| formula | case | method | remark | per-cell infrared absorption intensity summed over x and y in the surface plane [km/mol] |
|---|---|---|---|---|
| Si(001)-2×1 surface without adsorbates | band of the Si-N stretch of NH2 bonded to Si (mixed with the motion of the slab's own bonds; one mode per cell) at the reacting site after the step NH3(g) → NH2* + H* (at the two atoms of one dimer (bare Si and bare Si)), 2.4 nm² cell | GGA-PBEsol | not checked against measurements; the product may have lower forms; rough, from few k-points | 19 |